LDA run on CuNi3 (Pm-3m), at 8 GPa finished: mean atomic volume = 9.9 Å^3/atom
PBEsol run on MgZnO2 (C2/m, No. 12) finished: static dielectric constant = 16.1
PBEsol run on Ba2MnCdO4 (P4/mmm, No. 123), (001) in-plane biaxial strain of -1.2% (remark: doubtful) finished: E_strained − E_unstrained = 3.080 meV/atom
EAM (force field) run on PtCu4 (Immm, No. 71) (remark: doubtful: it relaxed to a cell whose proportions differ from the given one's by over 8%) finished: mean atomic volume = 11.9 Å^3/atom